cubic Y<sub>2</sub>O<sub>3</sub>, Hf–Zr complex (Hf<sub>Y</sub>–Zr<sub>Y</sub>), charge +1, spin 1/2, on the Y site with 6 O at a mean 2.28 Å and the Y site with 6 O at a mean 2.28 Å, about C1 symmetry, nucleus: O with 4 Y at 2.23 to 2.30 Å, 4.45 Å from the atom with the most spin
functional: HSE06 hybrid DFT
isotropic hyperfine interaction with the oxygen-17 nucleus: -10.9 MHz
anisotropic ¹⁷O hyperfine coupling constant b (A∥ = a + 2b): -3.11 MHz
quadrupolar coupling constant χ of oxygen-17: -0.75 MHz
EFG asymmetry parameter η: 0.85
local spin population from Voronoi analysis: 0.054 electrons
spin-up minus spin-down s occupation in the atom's PAW sphere: 0.001 electrons